| Formula | Symmetry | Case | Theory | Remark | Result | experimental value |
|---|---|---|---|---|---|---|
| CaC2-II | C2/c | - | DFT-LDA | - | formation energy 0.1 eV/atom | CaC2 (tetragonal, I4/mmm): formation enthalpy -14.1 kcal/mol |
| IrTe2 | C2/m | (001) plane strained biaxially by +2% | r²SCAN | - | density of states within about 0.2 eV of the Fermi level 0.190 states/eV per atom; energy relative to the unstrained cell 11.86 meV/atom; mean in-plane stress, positive in tension 3.880 GPa | - |
| ScGa2N3 | Cm | - | GGA-PBE | - | mean electron effective mass 0.21 m_e | - |
| NiSnSe | P213 | (111) plane strained biaxially by -3% | DFT-LDA | - | density of states within about 0.4 eV of the Fermi level 0.356 states/eV per atom | - |
| MgTiGeO5 | Amm2 | (100) plane strained biaxially by +1.5% | GGA-PBEsol | - | calculated band gap 2.6 eV | - |
| Ba3ZrTi2O9 | P4/mmm | (100) plane strained biaxially by -3% | HSE03 | - | calculated smallest direct gap 3.202 eV | - |
| Cu3In2AlO6 | C2/m | - | GGA-PBEsol | - | mean electron effective mass 0.52 m_e | - |
| MnZn6 | Cmmm | - | MS2 | - | volume 15 Å³/atom | - |
| SnSiSe4 | P2 | - | PBE+D3 | - | formation energy -0.3 eV/atom | - |
| YSc2InN4 | Pmmm | (100) plane strained biaxially by +3% | GGA-PBEsol | - | lattice constant a 3.231 Å; lattice constant b 4.811 Å; lattice constant c 6.661 Å; density 5.607 g/cm³; mean distance to the nearest neighbour 2.309 Å; shortest distance from N to its first shell of neighbours 2.292 Å | - |
| PtCoO2 | R-3m | -1.5% biaxial strain in the (0001) plane | optB88-vdW | - | mean Fermi velocity 5.708 10⁵ m/s | - |
| MnVAsP | P3m1 | - | rSCAN | doubtful | calculated band gap 0.0 eV | - |